Formula	System	Theory	Shortest O–C bond length, q = -2 [Å]	O off-site displacement, q = -2 [Å]
diamond (C)	substitutional O (OC)	DD-RSH-CAM	1.35	0.46